Computed values

CCSD(T) (PySCF, jul-cc-pV(D+d)Z) run on H3Si–NH2 bond insertion by SiCl(SiH3) finished: dissociation energy of the complex back to reactants = 90.07 kJ mol⁻¹
CCSD(T) at the basis limit run on the insertion of AlCl into ClH2Si-OH finished: dissociation energy of the complex back to reactants = 28.16 kJ mol⁻¹, ΔE‡ for insertion = 54.31 kJ mol⁻¹, energy of reaction = -95.67 kJ mol⁻¹
MP2 (Psi4) run on H3Si–NH2 bond insertion by GeHF finished: dissociation energy of the complex back to reactants = 74.36 kJ mol⁻¹, ΔE‡ for insertion = 37.63 kJ mol⁻¹, energy of reaction = -85.43 kJ mol⁻¹
CCSD(T) at the basis limit run on H3Si–OH bond insertion by GaH finished: dissociation energy of the complex back to reactants = 20.10 kJ mol⁻¹, ΔE‡ for insertion = 64.95 kJ mol⁻¹, energy of reaction = -56.93 kJ mol⁻¹
MP2 (Psi4, basis: jun-cc-pV(Q+d)Z) run on the insertion of Al(OH) into H3Si-F finished: dissociation energy of the complex back to reactants = 8.41 kJ mol⁻¹
CCSD(T) at the basis limit run on the insertion of AlCl into H3CH2Si-Cl finished: dissociation energy of the complex back to reactants = 14.46 kJ mol⁻¹, ΔE‡ for insertion = 76.88 kJ mol⁻¹, energy of reaction = -122.68 kJ mol⁻¹
MP2 (Psi4) run on H3Si–PH2 bond insertion by Si(OH)(NH2) finished: dissociation energy of the complex back to reactants = 8.52 kJ mol⁻¹